[r²SCAN+U] V3O4F2 [P1, #1]: volume = 10.6 Å³ per atom
[r²SCAN+rVV10] Rb2Pu2ZrSe6 [C2/m]: effective density of valence states at 300 K = 1.8e+19 per cm³, distance to the next valence band of its spin = 0.16 eV, distance to the valence top of the other spin = 1.28 eV
[r2SCAN meta-GGA] TaPt7 intermetallic [C2/m, #12]: elastic constant (C11) = 370 GPa, elastic constant (C12) = 240 GPa, elastic constant (C13) = 198 GPa, elastic constant (C22) = 365 GPa, elastic constant (C23) = 231 GPa, elastic constant (C33) = 396 GPa
[r2SCAN meta-GGA] Ca3Au9Al2 intermetallic [Immm, #71]: mean interband ε2 from 800 to 2500 nm = 46
[r²SCAN+rVV10] Ta2VSe2S4 [Cm, #8]: sizes of spin moments (with spin-orbit coupling, V) = 1.45 μB
[GW (G0W0@r²SCAN)] Cu2InAlSe2S2 [P1]: quasiparticle weight at valence top = 0.71, quasiparticle weight at conduction bottom = 0.79
[r2SCAN meta-GGA] La3ZrIn12 intermetallic [P4/mmm, #123]: absorption of a small sphere in water (400 to 700 nm) = 16 μm²/μm³, absorption of a small sphere in water (700 to 1350 nm) = 3.9 μm²/μm³
[r2SCAN meta-GGA] CoRhIr6 intermetallic [P4/mmm, #123]: nearest neighbours (Co–Ir) = 2.68 Å, nearest neighbours (Ir–Ir) = 2.68 Å, nearest neighbours (Rh–Ir) = 2.70 Å
[r²SCAN+rVV10] In2(BF4)F [Cm, #8]: hole mass (along a) = 0.071 m_e, hole mass (along b) = 34 m_e
[HSE06 hybrid DFT] cesium beryllium uranium sulfide CsBeUS4 [P21/m, #11]: computed band gap = 1.05 eV
[r2SCAN meta-GGA] Ca2MnPt4Ga3 intermetallic [P-4m2, #115]: shear modulus = 36.6 GPa, Young's modulus = 99.4 GPa, Poisson ratio = 0.36, density = 10 g/cm³, hydrostatic bulk modulus = 115 GPa, universal anisotropy index = 0.27
[r²SCAN+rVV10] cesium iron vanadium sulfide Cs2FeVS4 [Fddd, #70]: quadrupole coupling size (S) = 2.23 MHz, highest NQR line (S) = 1.14 MHz
[r²SCAN+rVV10] NiSb2Se4 [C2/m, #12]: computed least direct gap = 0.69 eV, computed band gap with spin-orbit coupling = 0.59 eV
[r²SCAN+rVV10 shifted to the HSE06 gap] silver thorium bromide Ag2ThBr8 [C2/m, #12]: refractive index at 589 nm (along b) = 1.91, refractive index at 589 nm (at 23° from a) = 1.98, refractive index at 589 nm (at 45° from c) = 2.41
[r2SCAN meta-GGA] AgAu8Zn2 intermetallic [C2/m, #12]: volume = 16.9 Å³ per atom
[r2SCAN meta-GGA] Zr5Cr [C2/m]: resistivity times mean free path along worst axis = 23.0 ×10⁻¹⁶ Ω m²
[r²SCAN+rVV10] C13H11NNiO6 [P-1]: effective density of valence states at 300 K = 1.7e+21 per cm³, distance to the next valence band of its spin = 0.08 eV
[r2SCAN meta-GGA] La6CuIn5 [Cmmm]: states at the Fermi level per eV per atom of its element (La 5d) = 1.14, states at the Fermi level per eV per atom of its element (La 4f) = 0.081, states at the Fermi level per eV per atom of its element (Cu 3d) = 0.25, states at the Fermi level per eV per atom of its element (In 5s) = 0.029, states at the Fermi level per eV per atom of its element (In 5p) = 0.41
[r²SCAN+rVV10] Ba6Pt2Cu [C2/m]: volume = 44.9 Å³ per atom
[r2SCAN meta-GGA] zirconium tin oxide ZrSnO4 [I41/a, #88] (remark: elastically unstable): elastic constant (C16) = 55.5 GPa
[r2SCAN meta-GGA] scandium niobium oxide Sc11Nb3O24 [P1, #1]: electron density of states mass = 7.2 m_e, effective density of conduction states at 300 K = 4.9e+20 per cm³, distance to the next conduction band = 0.04 eV, hole mass = 12 m_e, hole density of states mass = 8.3 m_e, effective density of valence states at 300 K = 6e+20 per cm³
[r²SCAN+rVV10] lanthanum technetium chloride La2Tc2Cl [P63/mmc, #194]: electrons per atom (filled shells, La 5d) = 2.0, band centre from the Fermi level (filled shells, La 5d) = -2.24 eV, electrons per atom (filled shells, La 4f) = 0.2, band centre from the Fermi level (filled shells, La 4f) = -2.09 eV, electrons per atom (filled shells, Tc 4d) = 6.1, band centre from the Fermi level (filled shells, Tc 4d) = -2.66 eV
[r2SCAN meta-GGA] HfIr4Zn2Sn intermetallic [P4/mmm, #123]: nearest neighbours (Ir–Sn) = 2.70 Å, nearest neighbours (Ir–Zn) = 2.70 Å, nearest neighbours (Hf–Ir) = 2.74 Å
[HSE06 hybrid DFT] barium calcium gallium oxide BaCaGa4O8 [Imm2, #44]: computed band gap = 4.93 eV
[r2SCAN meta-GGA] PdSiSb [P21/c, #14]: field gradient Vzz (Sb) = 9.69 ×10²¹ V/m², field gradient's asymmetry (Sb) = 0.53, quadrupole coupling size (Sb) = 127 MHz, highest NQR line (Sb) = 36.4 MHz
[r²SCAN+rVV10] barium europium mercury telluride BaEuHgTe3 [Cmcm, #63]: band centre from the Fermi level (filled shells, Hg 5d) = -8.27 eV, electrons per atom (filled shells, Te 5s) = 1.8, band centre from the Fermi level (filled shells, Te 5s) = -11.75 eV, electrons per atom (filled shells, Te 5p) = 4.9, band centre from the Fermi level (filled shells, Te 5p) = -3.00 eV
[r²SCAN with spin–orbit coupling] CH7F5N4Zr [Pnma]: valence spin splitting = 0.00 meV, valence spin splitting coefficient α = 0.00 eV Å, conduction spin splitting = 0.00 meV, conduction spin splitting coefficient α = 0.00 eV Å
[r2SCAN meta-GGA] Ag8Ga3 [C2/m]: absorption of a small sphere in water (400 to 700 nm) = 17 μm²/μm³, absorption of a small sphere in water (700 to 1350 nm) = 2.6 μm²/μm³
[r2SCAN meta-GGA] scandium magnesium antimonide ScMgSb [P4/nmm, #129]: quadrupole coupling size (Mg) = 8.49 MHz, highest NQR line (Mg) = 2.55 MHz, field gradient Vzz (Sb) = -4.31 ×10²¹ V/m², field gradient's asymmetry (Sb) = 0.00, quadrupole coupling size (Sb) = 56.6 MHz, highest NQR line (Sb) = 17.0 MHz
[r2SCAN meta-GGA] strontium palladium germanide Sr3Pd4Ge2 [C2/m, #12]: plasma frequency = 3.17 eV, rms Fermi velocity = 4.31 ×10⁵ m/s, resistivity times mean free path = 22.7 ×10⁻¹⁶ Ω m², lowest plasma frequency = 1.73 eV, highest plasma frequency = 4.01 eV, resistivity times mean free path along best axis = 14.6 ×10⁻¹⁶ Ω m²
[r2SCAN meta-GGA] Zr3TiCu2 [P4mm]: energy of formation = -0.11 eV per atom
[r²SCAN+rVV10] C2H10N12O [P-1, #2]: electron density of states mass = 9.6 m_e, effective density of conduction states at 300 K = 7.4e+20 per cm³, distance to the next conduction band = 0.00 eV, hole mass = 7.7 m_e, hole density of states mass = 7.0 m_e, effective density of valence states at 300 K = 4.6e+20 per cm³